Simulation summary

formula & symmetry & theory & theoretical density [g cm⁻³] & D(EF) [per eV per atom] \\
\hline
Ca3Y6Cu5Si5 & P-6m2 & PBEsol & 4.16 & 0.81 \\